Computed values

MgPtNiAl (space group F-43m), neutral Al-on-Ni antisite, 32-atom cell, from the pure elements by DFT (LDA) => formation energy 0.80 eV
InLa2Pd4Zn3 (space group P-4m2, #115), neutral missing palladium atom (site 2 of 3), 30-atom supercell, elemental reference states by DFT-HSE06 (remark: doubtful: it includes the strain energy of another functional's geometry) => formation energy 1.29 eV
CdSSe2Zn2 (space group I-4m2, #119), neutral hydrogen in an interstitial position, 30-atom supercell, elemental reference states by DFT-HSE06 (remark: doubtful: it includes the strain energy of another functional's geometry) => formation energy 2.25 eV
In7P2Sb5 (space group P1, #1), neutral missing antimony atom (site 4 of 5), 28-atom supercell, elemental reference states by PET-MAD-S 1.6 (machine-learned potential) => formation energy 2.37 eV
CoNiZr4 (space group I422, #97), neutral cobalt on the nickel site, 24-atom supercell, elemental reference states by r2SCAN+rVV10 => formation energy 0.41 eV
AgCsF6Zr (space group P312, #149), neutral missing cesium atom, 54-atom supercell, elemental reference states by DFT (LDA) (remark: doubtful: it includes the strain energy of another functional's geometry) => formation energy 6.05 eV
BaMg4GeSi2 (space group P4/mmm), neutral Ba vacancy, 32-atom cell, from the pure elements by DFT-PBEsol => formation energy 3.15 eV
Ge7Mo3SiTi (space group Pm, #6), neutral missing germanium atom (next to 2 Ge, 2 Mo and 2 Ti), 24-atom supercell, elemental reference states by DFT (LDA) => formation energy 2.87 eV
CaIrCoSi2 (space group I-4m2), neutral Si vacancy, 25-atom cell, from the pure elements by DFT-r2SCAN => formation energy 3.80 eV
AlN6NbW4 (space group P3m1, #156), neutral aluminum on the tungsten site (site 3 of 4), 48-atom supercell, elemental reference states by DFT-HSE06 (remark: doubtful: it includes the strain energy of another functional's geometry) => formation energy -1.10 eV
RuPt4NiGe4 (space group Amm2), neutral Ge vacancy (next to 1 Ni and 6 Pt), 30-atom cell, from the pure elements by DFT-HSE06 (remark: doubtful: it includes the strain energy of another functional's geometry) => formation energy 2.41 eV
Hf2P4ScY (space group P2/m, #10), neutral hafnium on the scandium site, 32-atom supercell, elemental reference states by MACE-MPA-0 (machine-learned potential) => formation energy 0.67 eV